Within vdW-DF2, the (100) SrAg2Sn2 surface (space group No. 139) (6.9-Å-thick slab) is found to have a calculated band gap Eg of 0.00 eV.

Within HSE06@PBE, the (110) zinc-blende gallium mononitride surface (space group No. 216) (7.9-Å-thick slab) is found to have a calculated band gap Eg of 2.73 eV. Experimentally, bulk GaN (cubic, F-43m) has a band gap of 3.3 eV.

Within r2SCAN, the (11-20) ferroelectric lithium metaniobate surface (space group No. 161) (10.3-Å-thick slab) is found to have a calculated band gap Eg of 3.61 eV. As measured, bulk LiNbO3 (R3c) has an optical gap of 3.7 eV (298 K).

Within r2SCAN, Sr2Br3I (space group P-6m2) is found to have a calculated band gap Eg of 3.60 eV.

the (100) alpha-cristobalite-like carbon dioxide surface (4.1-Å-thick slab) was studied in HSE06@PBE, where its calculated band gap Eg equals 6.93 eV.

the (0001) Li2AgP surface (space group No. 194) (7.6-Å-thick slab) was studied in PBEsol, where its calculated band gap Eg equals 0.00 eV.

BiAsSeTe2 (space group No. 160) was studied in HSE06@PBE (remark: doubtful: the step to a band edge, which was taken from another method's bands, may not hold here), where its calculated band gap Eg equals 0.00 eV.

Sn3SiGeC3 (space group No. 160) was studied in revTPSS, where its calculated band gap Eg equals 0.00 eV.